{"formula": "LiCdPO4", "sg": "Pna21, #33", "xc": "r2SCAN", "isochoric specific heat at 298 K [J/(g K)]": 0.568}